Simulation summary

compound; symmetry; case; method; result
Ti₄TaC₅; #87; under an applied pressure of 5 GPa; r2SCAN+SOC; density of states within about 0.2 eV of the Fermi energy 0.197 states/eV per atom
Pd₅Zn₄Al; #123; -; DFT-HSE06; density of states within about 0.2 eV of the Fermi energy 0.255 states/eV per atom
ZnTa₄In₅; #123; -; r2SCAN+SOC; density of states within about 0.2 eV of the Fermi energy 0.515 states/eV per atom
Ti₇Bi; #139; +3% biaxial strain parallel to (110); DFT-r2SCAN; "density of states within about 0.2 eV of the Fermi energy 1.118 states/eV per atom; energy relative to the unstrained structure 21.73 meV/atom; mean in-plane normal stress in the tension-positive convention 6.664 GPa"
BaLa₄Y₄; #139; -; DFT-r2SCAN; "density of states within about 0.2 eV of the Fermi energy 1.529 states/eV per atom; shear modulus (VRH average) 14.77 GPa; isotropic Young's modulus in the Voigt–Reuss–Hill (VRH) scheme 37.24 GPa; single-crystal elastic constant C11 50.34 GPa; single-crystal elastic constant C12 5.82 GPa; single-crystal elastic constant C13 21.06 GPa"
WMo3N4; C2/m; -; DFT-r2SCAN; density of states within about 0.2 eV of the Fermi energy 0.412 states/eV per atom
Ca₂MgHgP₄; #119; -; DFT-HSE06; density of states within about 0.2 eV of the Fermi energy 0.087 states/eV per atom
CrRh₄; #87; -3% biaxial strain parallel to (001); BLYP; "density of states within about 0.2 eV of the Fermi energy 1.039 states/eV per atom; electron spin polarization in an energy window around E_F 23.59 %; largest atomic spin magnetic moment 2.069 μ_B"